Calculated properties

When (O$_2$)_i in a-GaZnO (Ga:Zn = 1:1) (mean over sites beside voids) is calculated with r²SCAN + transition-state theory (remark: a learned potential made the glass; not checked against measurements; it may sooner change its charge at most sites; a lower hop is often missed; one hop doesn't show how mobile it is), the log10 of the lowest-barrier hop's rate per second (charge 0, O2 moves to another place, at 100 °C) is -4.2, the log10 of the lowest-barrier hop's rate per second (charge 0, O2 moves to another place, at 250 °C) is 0.4 and the log10 of the lowest-barrier hop's rate per second (charge 0, O2 moves to another place, at 400 °C) is 3.0.
When O interstitial in amorphous In-Ga-Zn-O (In:Ga:Zn = 4:1:1) (mean over sites) is calculated with HISS + transition-state theory with r²SCAN prefactors (remark: a learned potential made the glass; not checked against measurements; it may sooner change its charge at most sites; a lower hop is often missed), the log10 of the lowest-barrier hop's rate per second (charge -2, the spare oxide ion moves on, at 100 °C) is -1.7, the log10 of the lowest-barrier hop's rate per second (charge -2, the spare oxide ion moves on, at 250 °C) is 2.6 and the log10 of the lowest-barrier hop's rate per second (charge -2, the spare oxide ion moves on, at 400 °C) is 5.0.